Compound  Symmetry  System  Theory  Remark  Result  experiment
KNbO₃  P4mm  +1% isotropic strain within the (110) plane  GLLB-SC  doubtful  directionally averaged hole effective mass (harmonic mean) 1.909 m₀  -
SrLiSn  P-6m2  -  DFT-HSE06  -  formation energy from the elements -0.58 eV/atom  -
Mg₃CdHgSeTe₄  Cm  -  DD-RSH-CAM  -  calculated E_gap 2.32 eV  -
C10H24N2NiO6  C2  -  SCAN  -  magnetization M 0.05 μB per atom  -
HfPd₉Sn₂  P4/mmm  -  DFT-r2SCAN  -  electronic density of states near the Fermi level (within about 0.4 eV) 0.234 states/eV per atom; Hill shear modulus 71.03 GPa; modulus of elasticity (Hill average) 187.5 GPa; elastic stiffness c11 247.1 GPa; elastic stiffness c12 141.2 GPa; elastic stiffness c13 135.7 GPa  -
SrCa₃Zr₂S₄Te₄  Amm2  -  DFT-r2SCAN  -  electronic density of states near the Fermi level (within about 0.4 eV) 0.259 states/eV per atom  -
CdBi₂O₆  P3̄1m  -  DFT-r2SCAN  -  Hill shear modulus 39.80 GPa; modulus of elasticity (Hill average) 106.3 GPa; elastic stiffness c11 213.4 GPa; elastic stiffness c12 124.4 GPa; elastic stiffness c13 69.52 GPa  -
HfO2  Pca21  -2.25% uniaxial strain along [001], other dimensions held  PET-OMat-S+D3(BJ) (machine-learned potential)  -  elastic strain energy 6.840 meV per atom; σ (uniaxial, tension positive) -8.793 GPa  -
C₁₀H₁₂O₈  P1̄  at a pressure of 1 GPa  HLE16  doubtful  directionally averaged hole effective mass (harmonic mean) 7.310 m₀  -
Ag₂InBS₄  I4̄  -  AM05  -  directionally averaged hole effective mass (harmonic mean) 0.762 m₀  -
KAlSeTe  Cc  -  DSH  -  calculated E_gap 3.95 eV  -
FeIr₂Ga₃  P4/mmm  constrained to the FeCo₂Ga₃ lattice  WC  -  electronic density of states near the Fermi level (within about 0.2 eV) 0.270 states/eV per atom  -
NaSmSe₂  R3̄m  -  DFT-PBEsol  -  unit cell dimension a 4.207 Å; unit-cell edge length c 20.40 Å; crystallographic density Dx 5.279 g cm⁻³; avg. NN distance rNN 2.932 Å  a = 4.202, c = 20.8 Å (α-NaFeO2 type, hexagonal axes)
In2GaAlSb4  Amm2  +0.5% biaxial strain in the (001) plane  DFT-r2SCAN  -  distance from antimony to the furthest atom in its first coordination sphere 2.821 Å; out-of-plane strain ε⊥ for the (001) orientation -0.501 %  -
AgMnInTe₃  Cm  ↑↑↓  DFT-HSE06  -  calculated E_gap 1.31 eV  -
C₃H₅NS₂  P1̄  -  DFT (LDA)  doubtful: it includes the strain energy of another functional's geometry  formation energy from the elements -0.18 eV/atom  -
Mg₅ZnSTe₅  P3m1  -  DFT-PBEsol  -  K0 40 GPa  -
ZnAs₂F₁₂  P1̄  at a pressure of 3 GPa  rev-vdW-DF2  -  calculated smallest valence-to-conduction band gap at the same k-point 3.898 eV  -
δ-K₃AlF₆  -  -  SevenNet-l3i5 (machine-learned potential)  -  volume 16.4 Å^3/atom  -
PbZn₅Se₆  P3m1  -  DFT-PBEsol  -  volume 24.4 Å^3/atom  -
LiH₃O₂  C2/m  -1.5% isotropic strain within the (001) plane  rev-vdW-DF2  doubtful  directionally averaged hole effective mass (harmonic mean) 3.272 m₀  -
V₂Ta₃Mo₂C₇  R3m  -  SevenNet-l3i5 (machine-learned potential)  -  formation energy from the elements -0.37 eV/atom  -
Ir₈Ni  I4/mmm  (110) plane strained biaxially by +2%, remaining dimensions unchanged  GFN1-xTB (tight binding)  -  elastic strain energy 13.44 meV per atom; mean in-plane stress (negative in compression) 6.326 GPa  -
CrRh₆Ag  P4/mmm  -  WC  -  calculated E_gap 0.00 eV  -
YSc2InC  P4/mmm  -  DFT-PBEsol  -  formation energy from the elements -0.66 eV/atom  -
ZrScTi2Ni8Zn4  I4/mmm  -  PET-OMat-S (machine-learned potential)  -  elastic stiffness c44 71.91 GPa; isotropic Poisson ratio (VRH) 0.379  -
YCu₂AlGa  I4mm  at a pressure of 10 GPa  vdW-DF2  -  electronic density of states near the Fermi level (within about 0.2 eV) 0.518 states/eV per atom  -
Zr₂NiGeSi  C2/m  -1.2% isotropic strain within the (001) plane  DFT-HSE06  -  volume 16.0 Å^3/atom  -
PtNi₇  P6̄m2  -  DFT-HSE06  -  electronic density of states near the Fermi level (within about 0.2 eV) 0.393 states/eV per atom; spin polarisation in the vicinity of the Fermi level -45.04 %; largest local spin magnetic moment μ_spin 0.899 Bohr magnetons  -
TaP  Fm3̄m  -  DFT-HSE06  -  volume 15.9 Å^3/atom  -
TaIr₅  C2/m  -  SOGGA  -  formation energy from the elements -0.35 eV/atom  -
LaCo  P6₃/mmc  +1% isotropic strain within the (0001) plane  MACE-MPA-0 (machine-learned potential)  -  volume 22.7 Å^3/atom  -